First-principles data

Calculations on MoW2NbS8 (Pmm2, orthorhombic) with HSE06+D3(BJ) (remark: doubtful: it includes the strain energy of another functional's geometry) yield an energy of formation of -1.05 eV/atom.
With MACE-MPA-0 (machine-learned potential), we obtain for Co2Fe3Ni2 (Imm2, orthorhombic) an energy of formation of 0.02 eV/atom.
Calculations on PbNa2I4 (Imma, orthorhombic) (ordered Imma structure with 62% unlike-atom pairs) with MS2 (remark: doubtful: it includes the strain energy of another functional's geometry) yield an energy of formation of -1.10 eV/atom.
Calculations on Lu3Ru2Pt (P4/mmm) with MACE-MPA-0 (machine-learned potential) yield an energy of formation of -0.79 eV/atom.
With HSE, we obtain for In2Zn2MgSr (P-3m1, trigonal) an energy of formation of -0.25 eV/atom.
Calculations on TaPtS2Te2 (P3m1, trigonal) with DFT-LDA (remark: doubtful: it includes the strain energy of another functional's geometry) yield an energy of formation of -0.52 eV/atom.
Calculations on MgHg2Te3 (I4/mmm, tetragonal) with r²SCAN+D3(BJ) yield an energy of formation of -0.36 eV/atom.
With MS-PBEl, we obtain for HfZr2S2Se4 (P3m1, trigonal) (remark: doubtful: it includes the strain energy of another functional's geometry) an energy of formation of -1.42 eV/atom.
Calculations on Mg2CaGe2 (I4/mmm, tetragonal) with GGA-PBEsol yield an energy of formation of -0.44 eV/atom.
Calculations on Zr2SnBaO6 (Amm2, orthorhombic) with WC yield an energy of formation of -3.05 eV/atom.
Calculations on Ni2RuInC (P4/mmm, tetragonal) with WC (remark: doubtful: it includes the strain energy of another functional's geometry) yield an energy of formation of -0.05 eV/atom.
Calculations on MgMoTiC (P6_3mc, hexagonal) with r²SCAN+SOC yield an energy of formation of -0.34 eV/atom.
Calculations on LaNiSnGe2 (I4mm) with GGA-PBEsol yield an energy of formation of -0.61 eV/atom.
With SevenNet-0 (machine-learned potential), we obtain for Y3Ni2CuAl3 (P-62m) an energy of formation of -0.56 eV/atom.
Calculations on Li4Cu5 (I4/mmm, tetragonal) with PET-OMat-S (machine-learned potential) yield an energy of formation of -0.03 eV/atom.
Calculations on IrCaNaH6 (P4/nmm, tetragonal) with GGA-PBEsol yield an energy of formation of -0.59 eV/atom.
Calculations on In5N2Sb3 (Immm) with SevenNet-0 (machine-learned potential) yield an energy of formation of 0.33 eV/atom.
With rVV10, we obtain for PtNbS3Se (P3m1, trigonal) an energy of formation of -0.70 eV/atom.
Calculations on Ru2Ge (P-62m, hexagonal) with r²SCAN yield an energy of formation of 0.04 eV/atom.
Calculations on PdPtCoY4 (P2/m, monoclinic) with SevenNet-l3i5 (machine-learned potential) yield an energy of formation of -0.67 eV/atom.
With PET-OMat-S (machine-learned potential), we obtain for Cd2Mg2S3Se (R3m, rhombohedral) an energy of formation of -1.00 eV/atom.
With GGA-PBEsol, we obtain for CeRu2As2 (I4/mmm) an energy of formation of -0.70 eV/atom.
Calculations on AuCuCs4As2 (C2/m, monoclinic) with WC (remark: doubtful: it includes the strain energy of another functional's geometry) yield an energy of formation of -0.44 eV/atom.
With MS-B86bl, we obtain for SnSc2CdO6 (R3, rhombohedral) (remark: doubtful: it includes the strain energy of another functional's geometry) an energy of formation of -2.36 eV/atom.